Calculated properties

Compound & Space group & Method & Formation energy [eV per atom] \\
\hline
KNaLi4Ag2I8 & Cm & DFT (r2SCAN) & -1.25 \\